AgBiCl<sub>4</sub>, 2D sheet by HSE06@PBE → ionization potential 7.38 eV
Hf<sub>2</sub>GeSiO<sub>8</sub> in I-4, no. 82, neutral Hf monovacancy (site 1 of 2), 24 atoms per supercell, pure elements as reference by DFT (PBE) → formation energy 16.99 eV